Computed values

| crystal | space group | case | theory | remark | result |
|---|---|---|---|---|---|
| gaseous ReO3Me | - | name: methyltrioxorhenium | ωB97M-V//ωB97X-D3(BJ) | - | oxygen 2p content of the orbital vacated by vertical electron removal 98 %; r.m.s. radius of the orbital that loses an electron on vertical ionisation 1.6 Å |
| GaAs (F-43m) with Mg on 3.7% of the Ga sites (8.1×10²⁰ cm⁻³) | - | periodic array of neutral dopants, at the undoped r2SCAN lattice, no spin-orbit coupling | LAK on r2SCAN geometries | the same calculation in HSE06 missed its lab check | theoretical doping-induced change in the separation of the host-like conduction and valence band edges -0.012 eV |
| As dangling bond (backed by one As, one Ga and one In) with added F near the interface of Al2O3 on As-terminated In0.5Ga0.5As(001) | - | In0.5Ga0.5As side of interface 2 with Al2O3 (lower In0.5Ga0.5As(001) face, As-terminated), distance 1.3 Å | HSE06 hybrid DFT | one site in one model; the site was built around H, so may be tight; a lower structure may be missing; the passivant doesn't stay bonded at the defect; the defect moves or rebonds away from this site; not checked against measurements | reaction energy ΔE of passivation by atom exchange with F2 molecules, for a Fermi level in the middle of the In0.5Ga0.5As band gap (ΔE < 0 if exothermic) -3.22 eV; passivation reaction energy (negative if exothermic) from HF, releasing 1/2 H2 (Fermi level at mid-gap of In0.5Ga0.5As) -0.31 eV |
| amorphous SiO2 with 4.1 OH per nm² | - | reaction O-[C3H9Si]* + CoCp2 → O-Co(C5H5)* + [C3H9Si]C5H5 (CoCp2 = bis(cyclopentadienyl)cobalt) at a full inhibitor layer of (dimethylamino)trimethylsilane (bound by SiMe3(NMe2) + H* → SiC3H9* + C2H7N; 2.8 per nm²), less one molecule per cell,, 1.45 nm² cell | optB88-vdW//r2SCAN+rVV10 | not checked against measurements; a structure isn't fully relaxed; from a constrained structure, not a true saddle; one patch of a glass that a learned potential made; the slab has a lower form | ETS − E(separated reactants) 2.25 eV; energy barrier with respect to the adsorbed state 3.19 eV |
| a shorted capacitor of monoclinic (P21/c) ZrO2 (001) between Si-ended CoSi2(001) electrodes | - | 8 cation planes thick, clamped to the polar phase's lattice, twofold axis a along the polar phase's long axis, fluorite-type CoSi2 strained to fit the film, abrupt single-domain model | RPBE on r2SCAN+rVV10 geometries | not checked against measurements | magnitude of the film's internal electric field along the surface normal 0.0 MV/cm |
| adsorbed TMA on the clean Cu2O (111) facet | - | non-dissociative adsorption, θ = 0.81 nm⁻² | HSE06-D3//r2SCAN+rVV10 | not checked against measurements; at best metastable, as a reacted form is lower in r2SCAN+rVV10 | adsorption energy referenced to ½ (AlMe3)2 -2.16 eV |
| monoclinic hafnium oxide | No. 14 | defect pair of a carbon dopant on an oxygen site and a nitrogen dopant on an oxygen site, charge +2, at a 3-fold site of O, C1 symmetry, local vibrational mode: the only one, mainly a stretch of N-C | RPBE at r2SCAN's lattice | its lab check passed, but had no case like this | harmonic vibrational frequency 1680 cm-1 |
| ilmenite modification of LaAlO3 | - | unstressed | DFT-LDA | not checked against measurements; the ilmenite-type cell is probably only metastable; the ilmenite-type cell's phonons weren't tested | relative energy (perovskite = 0) 1586.6 meV per formula unit |
| uncovered (0001) face of cobalt | - | O atom (bonded to H and C) of intact adsorbed HCOOH, at a coverage of 1.19/nm² | PBEsol ΔSCF on r2SCAN+rVV10 geometries | - | O 1s core-level binding energy relative to EF (calibrated against one experimental peak) 533.29 eV |
| reaction AlH3(N(CH3)3)* → AlH2(N(CH3)3)* + H* on Al/Sc-terminated Al3Sc(111) precovered with 6.9 Cl per nm² | - | surface cell area 1.16 nm² | optB88-vdW//rev-vdW-DF2 | the same calculation in rev-vdW-DF2 missed its lab check on clean surfaces' barriers | apparent activation energy relative to the gas-phase reactant -1.00 eV |
| α-TeO2 | P41212 | Ta on Te's site | HSE06 hybrid DFT | - | dNN(Ta–O) at q = +1 1.78 Å; magnitude of the Ta displacement from its lattice site for defect charge +1 0.25 Å; dNN(Ta–O) at q = -1 1.84 Å; magnitude of the Ta displacement from its lattice site for defect charge -1 0.12 Å |
| SiO2 layer on Si(110) | - | Si dangling bond (backed by three Si, a centre of the Pb family) with added H near the interface, at a depth of 0.8 Å in the Si from interface 2 | HSE06 hybrid DFT | one site in one model | net spin moment of the cell at charge 0 0.00 Bohr magnetons |
| InGaZnO4 in the amorphous phase | - | 11 O atoms (those within 4 Å of the defect) at an O vacancy (charge 0; the missing O was bonded to 2 In, 1 Ga and 1 Zn; nearest metals In at 2.0 Å, In at 2.1 Å, Ga at 2.4 Å, Zn at 2.4 Å and In at 3.2 Å) | r2SCAN meta-GGA | not checked against measurements; a learned potential made the glass | average initial-state O 1s BE shift vs. the same atoms in the defect-free cell 0.05 eV |
| aqueous [CoCl3(OH)(H2O)2]⁻ | - | octahedral, singlet | ωB97M-V/SMD//B3LYP-D4 with no outer waters | a closed shell was kept, though an open one is lower | intrinsic atomic orbital (IAO) charge of the Co atom 1.28 e; average net charge per Cl ligand from IAO population analysis -0.65 e; average intrinsic atomic orbital (IAO) charge per coordinated water molecule 0.14 e; partial charge on the hydroxide ligand from intrinsic atomic orbital analysis -0.61 e; max q_IAO(H) 0.431 e |
| bare TiN(100) | - | surface Ti atom (bonded to 5 N, and to C of the adsorbate; 0.1 Å below the adsorbate-free surface's top heavy atom) beside intact adsorbed GaMe3, coverage 0.86 per nm² | r2SCAN ΔSCF on r2SCAN+rVV10 geometries | its lab check passed, but had no case like this | XPS chemical shift of Ti 2p3/2 from the substrate component 0.08 eV; initial-state contribution to the substrate-referenced titanium 2p3/2 binding-energy shift 0.18 eV; Ti 2p3/2 core-level shift from the substrate line (final-state part only) -0.10 eV |
| amorphous Ga-Zn mixed oxide with a molar Ga-to-Zn ratio of 2:1 | - | O atom (bonded to 3 Ga; 3.30 Å from the defect) at an O vacancy (charge 0; the missing O was bonded to 3 Ga; nearest metals Ga at 1.4 Å, Ga at 1.6 Å, Ga at 2.3 Å, Zn at 3.2 Å and Ga at 3.3 Å) | r2SCAN meta-GGA | not checked against measurements; a learned potential made the glass; with the core hole its sign may differ | O 1s XPS binding energy shift (initial-state approximation) referenced to the mean of all O sites in the defect-free film -0.01 eV; initial-state oxygen 1s core-electron binding energy minus that of the same atom without the defect 0.22 eV |
| D022 Al3Ta(112) with a flat, clean surface | - | 1×1 surface unit cell | PBEsol + Boltzmann transport | the same calculation in r2SCAN missed its lab check on pure metals | non-specularity 1 − p of electron scattering (0 if specular) 0.685; resistivity increase due to surface scattering times film thickness, per surface, for thick films, averaged over the direction of current flow 73.60 μΩ cm nm; one surface's contribution to (ρ − ρ0)d in a thick film with current along [11-1] 97.50 μΩ cm nm; one surface's contribution to (ρ − ρ0)d in a thick film with current along [1-10] 49.41 μΩ cm nm; degree of diffuse electron scattering 1 - p without relaxation (0 when purely specular) 0.682; fully diffuse value of one surface's contribution to (ρ − ρ0)d in a thick film 107.43 μΩ cm nm |
| tungsten disilicide | No. 139 | unsupported Ø 0.58 nm nanowire with [110] axial orientation, made, longitudinal transport at 300 K, one 9-atom W3Si6 unit per period | r2SCAN meta-GGA | not checked against measurements; partly reconstructed from the ideal cut; magnetic here, unlike the bulk, perhaps spuriously | ballistic conductance at E − EF = -0.2 eV 2.53 G₀; ballistic conductance at E − EF = -0.1 eV 2.94 G₀; ballistic conductance at E − EF = +0.1 eV 3.80 G₀; ballistic conductance at E − EF = +0.2 eV 3.06 G₀ |
| extra Ru atom in fluorosilicate glass (SiOF) with 7% F | - | in the 0 charge state, mean over the most stable site of each cell | r2SCAN meta-GGA | the glass is a bond-switching model | QB(Ru) 0.21 e; total magnetic moment 2 Bohr magnetons |
| w-aluminum nitride | - | germanium dopant on a nitrogen site, charge +1, spin 1, about Cs symmetry, nucleus: Al with 4 N at 1.86 to 2.28 Å and 1 Ge at 2.42 Å, 2.42 Å from the atom with the most spin | PBEsol on HSE06 geometries | the isotropic part lacks core polarization | ²⁷Al Fermi contact coupling A_iso 0.50 MHz; ²⁷Al anisotropic hyperfine constant b (A∥ = a + 2b) 5.99 MHz |
| the gas-phase dissociative ionization e⁻ + Ge(OH)(OiPr) → Ge(OH)⁺ + OiPr + 2 e⁻ | - | - | ωB97M-V//ωB97X-D3(BJ) | not checked against measurements | 0 K thermochemical threshold energy 10.80 eV |
| gaseous CH3C(CH2)NC(CH3)NCCH2 | - | 10 Pa diluted in 100 Pa N2 | unimolecular rate theory on r2SCAN-D4//PBE0-D3(BJ) | the same calculation in ωB97M-V missed its lab check on main-group rates; faster routes may be missing | upper bound on the total one-step unimolecular decomposition rate constant, as log10(k/s⁻¹), at 100 °C -11.6; upper bound on the total one-step unimolecular decomposition rate constant, as log10(k/s⁻¹), at 200 °C -5.0; upper bound on the total one-step unimolecular decomposition rate constant, as log10(k/s⁻¹), at 300 °C -0.6; upper bound on the total one-step unimolecular decomposition rate constant, as log10(k/s⁻¹), at 400 °C 2.4; temperature for an upper-limit total one-step unimolecular decomposition rate of 0.01 s⁻¹ 265 °C |
| sphalerite zinc selenide | - | ruthenium dopant on a zinc site | HSE06 hybrid DFT | - | dNN(Ru–Se) at q = -1 2.50 Å; magnitude of the Ru displacement from its lattice site for defect charge -1 0.00 Å |
| anatase-phase TiO2 with 1 Mg substituted for Ti and 2 H inserted interstitially in a cell of 8 formula units | - | space group P1, fully optimized lattice, most stable atomic arrangement found, axes referred to ideal anatase with a ≤ b | DFT-LDA | not checked against measurements | lattice parameter a 3.724 Å; b-axis lattice constant 3.724 Å; unit-cell dimension c 9.591 Å; cell volume divided by the number of formula units 33.25 Å3; maximum lattice angle deviation from 90° 0.3 deg |